Simulation summary

r²SCAN run on K3MoF6 (space group Fm-3m) finished: crystal density = 2.982 g/cm3, mean nearest-neighbor separation = 2.314 angstrom, unit cell dimension a = 8.999 angstrom, average distance from the F site to its first coordination shell = 2.044 angstrom [expt.: density 3.23 g/cm³ ((NH4)3FeF6 type), a = 8.784 Å ((NH4)3FeF6 type, single crystal, X-ray diffraction)]
LDA run on InGaN2 (space group P3m1) finished: V/N = 13.0 Å³/atom
HSE06@PBE run on Zn2CdS3 (space group Cmc21) finished: calculated energy band gap = 2.84 eV
PBE run on NbTiO4 (space group P21/c) finished: net magnetization = 0.09 μB/atom
MACE-MPA-0 (machine-learned potential) run on Hf2TiTaN4 (space group P2/m) finished: modulus of rigidity (Hill average) = 114.3 GPa, Young's modulus (Voigt–Reuss–Hill average) = 302.0 GPa, νH = 0.321, longitudinal wave velocity of the polycrystalline aggregate = 5.969 km/s, polycrystalline shear wave velocity = 3.064 km/s, Debye temperature from elastic constants = 460.2 K
PBE run on MgCdS2 (space group R3m) finished: lowest zone-center optical phonon frequency (negative if imaginary) = 62.54 cm^-1
PBEsol+SOC run on BaAu5 (space group P6/mmm), +4.5% uniaxial strain along [1-100], other dimensions held (remark: doubtful: the k-mesh, or the interpolation on it, may be too coarse) finished: electronic density of states near the Fermi level (within about 0.2 eV) = 0.457 states/eV per atom
PBE run on Li2NiCl4 (space group Cmmm) finished: largest single-site spin moment (m_max) = 1.476 μB
PET-OMat-S (machine-learned potential) run on CsK (space group Pm-3m), -3% biaxial strain in the (001) plane finished: lowest zone-center optical phonon frequency (negative if imaginary) = 50.73 cm^-1
r²SCAN run on Zr2InC MAX phase (space group P63/mmc), -3% biaxial strain in the (0001) plane finished: strain component in the direction normal to (0001) = 1.637 %
r²SCAN run on ScZn2CrO5 (space group P63/mmc) finished: largest single-site spin moment (m_max) = 2.910 μB
r²SCAN run on Zn6P3As (space group R-3m) finished: electronic density of states near the Fermi level (within about 0.2 eV) = 0.103 states/eV per atom